Calculated properties

Q: What does r2SCAN meta-GGA give for MgTi2Pd3 in P4/mmm, no. 123?
A: The volume is 16 Å^3/atom.

Task: estimate the r²SCAN+SOC result for Ba2AuIn3 in Cm, no. 8 (at 8 gigapascals).
Answer: volume 26 Å^3/atom

Task: estimate the rSCAN result for CaNi2Ga in R-3m, no. 166.
Answer: calculated electronic band gap 0.0 eV

Task: estimate the r2SCAN meta-GGA result for HfIr2Pt in Cmmm, no. 65.
Answer: N(E) within ~0.4 eV of E_F 0.465 states/eV per atom and max. Γ phonon freq. (computed cell) 194.4 cm-1